[PET-OMat-S (machine-learned potential)] orthorhombic As₄Cd₂GaTa (space group Pmm2): softest optical mode frequency at q = 0 (negative if unstable) = 33.81 cm^-1
[GGA-PBEsol] Ge2Sb2Se2Te3 (space group Cm): cell volume per atom = 28 A^3/atom
[r²SCAN] cubic NiSiTi (space group F4̄3m): softest optical mode frequency at q = 0 (negative if unstable) = 302.5 cm^-1
[HSEsol] tin dioxide (SnO₂), two-dimensional structure: electron affinity (EA) = 5.2 eV
[MS2] HfZrN2 (space group C2/m): D(E) averaged from about 0.2 eV below to about 0.2 eV above EF = 0.313 states/eV per atom
[GGA-PBEsol] rhombohedral Au₄InSb (space group R3): cell volume per atom = 20 A^3/atom
[PBE+D3(BJ)] MoSeTe (space group Pm): a-axis length = 6.089 Å, b = 3.363 Å, c-axis lattice parameter = 12.85 Å, theoretical density = 7.645 g/cc, average distance from each atom to its closest neighbor = 2.618 Å, conventional unit cell angle β = 92.58 °
[GGA-PBEsol] hexagonal HfZr (space group P6̄m2), at 3 GPa: D(E) averaged from about 0.2 eV below to about 0.2 eV above EF = 0.891 states/eV per atom, average Fermi velocity = 3.055 10⁵ m/s
[DFT-LDA] cubic Si₇Sn (space group P4̄3m), on the lattice of GeSi7: longitudinal wave speed cL in a polycrystal = 7.559 km s⁻¹, transverse acoustic velocity vT in polycrystalline form = 4.205 km s⁻¹, Debye temperature derived from elastic moduli = 515.2 K
[r²SCAN] AlSb (space group F-43m): calculated energy gap = 1.5 eV [expt.: band gap 1.6 eV (sphalerite, 298 K)]
[GGA-PBE] trigonal calcium zirconate (CaZrO₃) (space group P3m1), -2% biaxial strain in the (0001) plane: calculated energy gap = 3.4 eV
[r²SCAN] monoclinic C₂HfSi (space group Pm) (remark: doubtful: it includes the strain energy of another functional's geometry): formation energy = -0.4 eV per atom
[r²SCAN] orthorhombic lead scandium tantalate (Pb₂ScTaO₆) (space group Amm2): orientationally averaged effective hole mass (harmonic average) = 0.613 mₑ, Voigt–Reuss–Hill shear modulus = 53.62 GPa, VRH-averaged elastic modulus E = 139.5 GPa, Poisson's ratio from the Hill-averaged bulk and shear moduli = 0.300, longitudinal wave speed cL in a polycrystal = 4.610 km s⁻¹
[GGA-PBE] NaLaTi2O6 (space group I-42m), +2.4% biaxial strain in the (100) plane: cell volume per atom = 12 A^3/atom
[GGA-PBE] SnGeO4 (space group Cmmm): calculated smallest direct gap = 1.013 eV
[DFT-LDA] tetragonal As₂ScY (space group P4/mmm): softest optical mode frequency at q = 0 (negative if unstable) = 100.9 cm^-1